crystal & symmetry & case & theory & remark & result \\
\hline
monoclinic HfO$_{2}$ & - & pair made of F at the O position and Lu at the Hf position, on the O site with 3 Hf neighbours at a mean 2.08 Å, net spin 0 μB at charge 0 and 1 μB at charge -1 & HSE06 & depends on the cell's size & E(0/−) - E$_{VBM}$ 5.66 eV; E$_{CBM}$ - E(0/−) 0.05 eV \\
alpha-Al$_{2}$O$_{3}$ & R$\bar{3}$c & pair made of Zn at the Al position and Zr at the Al position, charge +1, spin 1/2, about C1 symmetry, nucleus: Zn with 5 O at 1.88 to 2.23 Å, part of the defect, 2.41 Å from the atom with the most spin & DD-PBE0 on HSE06 geometries & the isotropic part lacks core polarization & isotropic hyperfine coupling constant of ⁶⁷Zn -17.5 MHz; axial hyperfine parameter b(⁶⁷Zn) (where A∥ = a + 2b) 2.76 MHz \\
elementary step Ti(CH$_{3}$)Cl$_{3}$* + H* → Ti(CH$_{3}$)Cl$_{2}$* + HCl* on C49-phase TiSi$_{2}$(021) with Si termination (axis order a < c < b) & - & - & harmonic transition-state theory on rev-vdW-DF2 & this method missed its lab check on barriers; the surface itself rearranges; only an estimate, as no saddle converged & common logarithm of the rate constant of the back reaction in s⁻¹ per site, at 300 °C and unit coverages 8.2 \\
zircon-type HfSiO$_{4}$ & - & pair made of N at the O position and a Si antisite on the Hf site, in its lowest form at each charge & HSE06 & the supercell may bias an open shell's anisotropy; it may have changed its form; a charge isn't stable at this strain; not checked against measurements & ΔE$_{f}$ (q = 0) at a hydrostatic volume change ΔV/V$_{0}$ = +1.5% 141 meV; formation enthalpy change of the defect in charge state 0 with +2% equibiaxial strain in the (001) plane 518 meV \\
reaction NbI$_{5}$* → NbI$_{4}$* + I* on Si-terminated NbSi$_{2}$(10$\bar{1}$2) precovered with 6.5 CH$_{3}$ per nm² & - & 1.53 nm² cell & harmonic transition-state theory on optB88-vdW//rev-vdW-DF2 & the same calculation in rev-vdW-DF2 missed its lab check on clean surfaces' barriers; the barrier may be far too high, as the path may not begin at the reactant's lowest pose; the surface itself rearranges; the layer rearranges into a higher form than its reference, and a lower one may exist; may include a further rebuilding of the surface; may be too fast, as any rise to the separated fragments isn't counted & log10 of the reactive sticking probability at 300 °C, assuming no blocking by the layer -14.9 \\
gas-phase protonolysis TS for SiCl(CH$_{3}$)$_{3}$ + CH$_{3}$SH → Si(CH$_{3}$)$_{3}$(SCH$_{3}$) + HCl & - & singlet path & ωB97X-D3(BJ) & - & Si···Cl separation in the bond undergoing cleavage 2.60 Å; breaking-bond Si-Cl MBO 0.51; H···S separation in the bond undergoing cleavage 1.36 Å; breaking-bond H-S MBO 0.89; forming Si–S bond length 2.36 Å; Mayer bond index for the forming Si-S bond 0.68 \\
clean (110) facet of RuAl & - & ordered monolayer of the phosphonic acid C6H6F9O3P (R-PO(OH)2 → RPO3H* + ½ H2, R = 1H,1H,2H,2H-perfluorohexyl) & optB88-vdW on rev-vdW-DF2 geometries & this kind of calculation missed its lab check; r2SCAN+rVV10's magnetism here may be an artefact & most stable coverage by energy per molecule (among 2.28, 2.66 and 3.19) 3.19 molecules/nm² \\
ordered Hf$_{0.5}$Zr$_{0.5}$O$_{2}$ & Pc & pair made of La at the Hf position and a missing O atom, polar orthorhombic phase, Hf and Zr in alternate (001) planes, charge -2, spin 1/2, on the O site with 2 Hf and 1 Zr at a mean 2.11 Å, about C1 symmetry, nucleus: Zr with 7 O at 2.00 to 2.29 Å, with the most spin & DD-PBE0 on HSE06 geometries & not checked against measurements & ⁹¹Zr nuclear quadrupole coupling constant (NQCC) -30.4 MHz \\
amorphous indium zinc oxide with an atomic In:Zn ratio of 2:1 & - & O atom (bonded to 3 In and 1 Zn; 2.82 Å from the defect) at an O vacancy holding two H (charge 0; as two H on metals; the missing O was bonded to 4 In; nearest metals In at 1.7 Å, In at 2.4 Å, In at 2.4 Å, In at 2.8 Å and Zn at 3.7 Å) & r2SCAN & not checked against measurements; a learned potential made the glass; includes a lasting rearrangement of the glass; with the core hole its sign may differ & ΔE$_{B}$(O 1s, initial state) with respect to the pristine-film O average 0.69 eV; initial-state O 1s core-level binding energy shift relative to the same atom in the defect-free structure 0.20 eV \\
removal of one fluorine atom from an isolated TaF$_{4}$(NiPr$_{2}$) molecule to leave TaF$_{3}$(NiPr$_{2}$) & - & - & r2SCAN-D4//ωB97X-D3(BJ) & not checked against measurements & 0 K bond dissociation energy 6.09 eV \\
porous organosilica glass (SiCOH) with Me/Si = 2/3 (simulation cell: Si$_{27}$C$_{18}$O$_{45}$H$_{54}$) & - & reaction Si-CH3 + H2S → Si-SH + CH4 of one molecule with one Si-CH3 bond, at one 1.84 Å bond picked as typical, with the attacked Si bonded to O at 1.62, O at 1.62, O at 1.64 and C at 1.84 Å, and the leaving C to H at 1.09, H at 1.09, H at 1.09 and Si at 1.84 Å at angles of 111°, 111° and 111° to the bond, in the product & r2SCAN+rVV10 & the glass is a bond-switching model & Bader charge on Si at the site of attack 3.14 e; Bader effective charge of the S atom originating from the molecule -0.66 e \\
hexagonal GaN & - & pair made of Mn at the Ga position and a native N interstitial, charge +1, spin 2, about Cs symmetry, nucleus: Ga with 4 N at 1.94 to 1.97 Å, 3.16 Å from the atom with the most spin, mean of 2 alike & PBEsol on HSE06 geometries & a state with opposed spins is lower; not HSE06's ground state; the sign means little, as η is near 1 & e²qQ/h for ⁶⁹Ga 6.68 MHz \\